DFT results

r²SCAN gives the (100) surface of In5Cl3I2 (space group C2/m) (19.0 Å film) a surface energy per unit area of 0.00 J m-2.

MACE-MPA-0 (machine-learned potential) gives the (101) surface of Ba2Sr4Bi3O2 (space group I4/mmm) (9.9 Å film) a surface energy per unit area of 0.52 J m-2.

vdW-DF-C09 gives the orthorhombic CoIr3(100) surface (space group Imm2) (6.7 Å film) (remark: doubtful: it includes the strain energy of another functional's geometry) a surface energy per unit area of 3.96 J m-2.

GGA-PBEsol predicts that the (110) surface of CoPtCu (space group P4mm) (5.7 Å film) has a surface energy per unit area of 2.28 J m-2.

GGA-PBEsol predicts that the rhombohedral AuBa2N(11-20) surface (space group R-3m) (10.0 Å film) has a surface energy per unit area of 0.53 J m-2.

r²SCAN gives the trigonal CaP2Zn2(10-11) surface (space group P-3m1) (12.3 Å film) a surface energy per unit area of 1.06 J m-2.

PET-OMat-S (machine-learned potential) gives the (100) surface of LaTiAlGe2 (space group I-4m2) (10.2 Å film) a surface energy per unit area of 1.20 J m-2.

PBEsol+D3(BJ) gives the hexagonal AsBeLi(11-20) surface (space group P6_3mc) (7.7 Å film) (remark: doubtful: it includes the strain energy of another functional's geometry) a surface energy per unit area of 1.46 J m-2.